First-principles data

| compound | system | theory | remark | N 1s XPS binding energy shift from the pristine host (initial-state approximation, one atom 1.1 Å away from the defect center) [eV] | N 1s XPS binding energy shift from the pristine host (initial-state approximation, one atom 1.9 Å away from the defect center) [eV] | N 1s XPS binding energy shift from the pristine host (initial-state approximation, one atom 2.3 Å away from the defect center) [eV] | N 1s XPS binding energy shift from the pristine host (initial-state approximation, one atom 2.4 Å away from the defect center) [eV] | N 1s XPS binding energy shift from the pristine host (initial-state approximation, one atom 2.7 Å away from the defect center) [eV] | N 1s ΔBE (initial state, defective minus perfect crystal, 2-atom average at 2.9 Å from the defect center) [eV] |
|---|---|---|---|---|---|---|---|---|---|
| β-silicon nitride | (Hᵢ + Ge_Si) complex, q = +1 | r²SCAN | such values missed their lab check | 2.30 | 0.81 | 0.71 | 1.09 | 0.80 | 0.69 |